DFT results

1. In$_3$PAs$_2$(100) surface [I$\bar{4}$m2], 6.4 Å thin film: DFT (r2SCAN) surface energy 0.66 J m-2
2. AlInAsSb [Cm], neutral antimony monovacancy (VSb) (site 4 of 4), supercell size: 32 atoms: rSCAN calculated electronic gap between occupied and empty levels 0.000 eV
3. AlCoLa(001) surface [P2$_1$/c], 10.1 Å thin film: r2SCAN+rVV10 surface energy 1.48 J m-2
4. CuZr$_4$As(101) surface [P4/mcc], 6.2 Å thin film: hybrid DFT (HSE06) (remark: doubtful: it includes the strain energy of another functional's geometry) surface energy 1.75 J m-2